Simulation summary

hexagonal silicon carbide (P6₃/mmc) was studied in non-SCC DFTB (tight binding), where its relative energy E_rel (reference: P63mc structure) equals 1116 meV atom⁻¹. rock-salt ZnS (Fm-3m) was studied in PBEsol, where its relative energy E_rel (reference: P63mc structure) equals 269.7 meV atom⁻¹.